DFT results

free-standing (100) slab of polar orthorhombic (Pca21) HfO2 with 6 cation layers, polar c axis, bare surfaces | one-shot HSE06 on r2SCAN+rVV10 orbitals and geometries (remark: not checked against measurements) | surface energy (mean of both faces): 1.53 J/m2 | energy relative to the bulk monoclinic (P21/c) phase: 474.3 meV per cation | energy of the crystal that it was cut from relative to the bulk monoclinic (P21/c) phase: 71.9 meV per cation
a free-standing (100) film of 6 cation layers cut from polar orthorhombic (Pca21) ZrO2, polar axis c, with 1 NH3 taken up on each face per 26 Å² cell | LDA on r2SCAN+rVV10 geometries (remark: not checked against measurements) | surface energy (mean of both faces, relative to the crystal and free NH3 at 0 K): 0.67 J/m2 | energy relative to the bulk monoclinic (P21/c) phase and free NH3 at 0 K: 219.8 meV per cation | energy of the crystal that it was cut from relative to the bulk monoclinic (P21/c) phase: 40.1 meV per cation | energy change from the bare film (per NH3 taken up, negative if favorable): -1.712 eV
freestanding (100)-oriented film of θ-phase Al2O3 (C2/m, 6 cation layers thick), indexed on a 11.8 × 2.9 × 5.6 Å cell, 2×1 cell, with 1 × (O replaced by 2 F) on each face per 33 Å² cell | r2SCAN+rVV10 (remark: not checked against measurements) | surface energy (mean of both faces, relative to the crystal and free HF and H2O at 0 K): 0.61 J/m2 | energy relative to the bulk α (corundum, R-3c) phase and free HF and H2O at 0 K: 180.8 meV per cation | energy of the crystal that it was cut from relative to the bulk α (corundum, R-3c) phase: 76.9 meV per cation | energy change from the bare film (per O replaced by 2 F, taking up HF and giving off H2O, negative if favorable): -0.783 eV | magnitude of the difference between its faces' vacuum levels: 0.00 eV | change in ionisation energy from the bare film (from the bulk band edge, mean of both faces): 2.38 eV
a free-standing (100) film of 6 cation layers cut from monoclinic (P21/c) Hf0.5Zr0.5O2, Hf and Zr in alternate planes, with 2 × (O replaced by NH) on each face per 27 Å² cell | PBEsol on r2SCAN+rVV10 geometries (remark: not checked against measurements) | surface energy (mean of both faces, relative to the crystal and free NH3 and H2O at 0 K): 2.58 J/m2 | energy relative to the bulk monoclinic (P21/c) phase and free NH3 and H2O at 0 K: 738.0 meV per cation | energy change from the bare film (per O replaced by NH, taking up NH3 and giving off H2O, negative if favorable): 0.761 eV
a free-standing (01-12) film of 8 cation layers cut from α (corundum, R-3c) Ga2O3, indexed on a 5.0 × 5.0 × 13.4 Å cell, bare | r2SCAN on r2SCAN+rVV10 geometries (remark: not checked against measurements) | surface energy (mean of both faces): 1.54 J/m2 | energy relative to the bulk β (C2/m) phase: 347.0 meV per cation | energy of the crystal that it was cut from relative to the bulk β (C2/m) phase: 28.6 meV per cation | magnitude of the difference between its faces' vacuum levels: 0.00 eV
6-cation-layer brookite TiO2(001) slab in vacuum, hkl in the 9.2 × 5.4 × 5.1 Å cell setting, 5 HF/50 Å² adsorbed on each face | one-shot HSE06 on r2SCAN+rVV10 orbitals and geometries (remark: not checked against measurements) | surface energy (mean of both faces, relative to the crystal and free HF at 0 K): -1.02 J/m2 | energy change from the bare film (per HF taken up, negative if favorable): -1.222 eV
Al3Zr (space group I4/mmm), (103) surface plane, outer planes as cut: Zr/Al/Al/Al at depths of 0.0/0.4/0.8/1.2 Å, axes: 4.0 × 4.0 × 17.3 Å | optB88-vdW//rev-vdW-DF2 (remark: not checked against measurements) | surface energy (at mid-range chemical potentials): 1.86 J/m2